{"compound": "F on O's site in amorphous In-Ga oxide (In:Ga = 1:2)", "system": "at an O site originally bonded to Ga at 1.83 Å, In at 2.06 Å, In at 2.15 Å", "method": "HSE06 (relaxed in HSE06)", "remark": "a learned potential made the glass; not checked against measurements; one site in one model; it settled at another place or with other bonds; includes a lasting rearrangement of the glass", "Fermi level, counted upwards from the conduction band minimum, at which the ion takes two electrons and parts into a neutral O vacancy and a distant ion (charge +1) [eV]": 0.12}
{"compound": "Cl on O's site in amorphous In-Ga-Zn oxide (In:Ga:Zn = 1:3:2)", "system": "at an O site originally bonded to Ga at 1.85 Å, In at 2.06 Å, In at 2.12 Å, Zn at 2.47 Å", "method": "HISS", "remark": "a learned potential made the glass; not checked against measurements; one site in one model", "Fermi level, counted upwards from the conduction band minimum, at which the ion takes two electrons and parts into a neutral O vacancy and a distant ion (charge +1) [eV]": -0.64}
{"compound": "Cl occupying the oxygen site in amorphous 1:3:6 In-Ga-Zn oxide", "system": "nearest neighbors of the original O atom: Ga (1.85 Å), Zn (1.96 Å), Zn (2.05 Å), In (2.63 Å)", "method": "HISS", "remark": "a learned potential made the glass; not checked against measurements; one site in one model", "Fermi level, counted upwards from the conduction band minimum, at which the ion takes two electrons and parts into a neutral O vacancy and a distant ion (charge +1) [eV]": 0.21}
{"compound": "Cl occupying the oxygen site in amorphous 1:1:4 In-Ga-Zn oxide", "system": "oxygen site, original nearest neighbors: Ga 1.82 Å, Zn 1.90 Å, Zn 1.94 Å", "method": "r²SCAN", "remark": "a learned potential made the glass; not checked against measurements; one site in one model", "Fermi level, counted upwards from the conduction band minimum, at which the ion takes two electrons and parts into a neutral O vacancy and a distant ion (charge +1) [eV]": 0.74}
{"compound": "amorphous gallium zinc oxide (5:1 Ga:Zn) with one O replaced by Cl", "system": "at the oxygen site bound to gallium at 1.81 and 1.92 Å and to zinc at 2.02 Å before defect formation", "method": "HISS", "remark": "a learned potential made the glass; not checked against measurements; one site in one model", "Fermi level, counted upwards from the conduction band minimum, at which the ion takes two electrons and parts into a neutral O vacancy and a distant ion (charge +1) [eV]": -0.53}
{"compound": "F on O's site in amorphous In-Ga-Zn oxide (In:Ga:Zn = 3:1:2)", "system": "at an O site originally bonded to In at 2.10 Å, In at 2.18 Å, In at 2.21 Å, In at 2.27 Å", "method": "HISS", "remark": "a learned potential made the glass; not checked against measurements; one site in one model", "Fermi level, counted upwards from the conduction band minimum, at which the ion takes two electrons and parts into a neutral O vacancy and a distant ion (charge +1) [eV]": 0.48}
{"compound": "F on O's site in amorphous InGaZnO4 of low density (5.53 g/cm³)", "system": "at an O site originally bonded to Zn at 1.98 Å, In at 2.15 Å, In at 2.40 Å, In at 2.40 Å", "method": "DD-PBE0", "remark": "a learned potential made the glass; not checked against measurements; one site in one model", "Fermi level, counted upwards from the conduction band minimum, at which the ion takes two electrons and parts into a neutral O vacancy and a distant ion (charge +1) [eV]": 0.00}
{"compound": "Cl occupying the oxygen site in amorphous 2:1:1 In-Ga-Zn oxide", "system": "fourfold oxygen site, bonds of 1.86 and 1.88 Å to Ga, 2.10 Å to Zn and 2.14 Å to In before defect formation", "method": "HSE", "remark": "a learned potential made the glass; not checked against measurements; one site in one model", "Fermi level, counted upwards from the conduction band minimum, at which the ion takes two electrons and parts into a neutral O vacancy and a distant ion (charge +1) [eV]": 0.10}